Simulation summary

| Formula | Space group | Case | Theory | Result |
|---|---|---|---|---|
| Nb₂RhV₃ | P6₃/mmc, hexagonal | Zr_Nb center, 1 in 12 | optB88-vdW | density of states within about 0.4 eV of the Fermi energy 1.139 states/eV per atom |
| Nb3In | Pm-3n | V substituting for In, 12.5% V | DFT-HSE06 | density of states within about 0.4 eV of the Fermi energy 0.910 states/eV per atom |
| NpSi₃ | P4/mmm, tetragonal | neutral V_Si center (site 2 of 2), 32-atom cell | DFT-HSE06 | density of states within about 0.4 eV of the Fermi energy 0.405 states/eV per atom; degree of spin polarisation around EF -1.00 %; maximum spin magnetic moment on a single atom 3.182 Bohr magnetons |
| YNi3Zn2 | Cmmm | - | SCAN+rVV10 | density of states within about 0.4 eV of the Fermi energy 0.587 states/eV per atom |